Simulation summary

Calculations on the (111) surface of Co [Fm-3m] (8.1 Å film) with DFT-PBEsol yield a magnetic moment of 1.70 Bohr magnetons per atom. Calculations on Li4Si3GeO10 [P1, #1] with WC (remark: doubtful) yield a hole effective mass (harmonic mean over directions) of 3.464 m_0. With DFT-PBEsol, we obtain for Se substituting for S (Se_S) in AsSbSTe2 [R3m, #160] (1 out of 7) a substitution energy E_sub of -0.05 eV. Calculations on the FeNiB2(010) surface [Pmn21, #31] (t_film = 10.2 Å) with BLYP yield an E_vac − EF of 3.98 eV.